{"formula": "zinc-blende InAs", "sg": "F-43m", "case": "Li on In's site, charge -2", "xc": "r²SCAN", "d(Li–As) for the 4 closest As atoms [angstrom]": 2.51}
{"formula": "AlAs", "case": "Li dopant on an Al site, defect charge of -2", "xc": "GGA-PBEsol", "d(Li–As) for the 4 closest As atoms [angstrom]": 2.43, "force constant k of the Li–As stretch (4 nearest As atoms) [eV/Å²]": 3.1}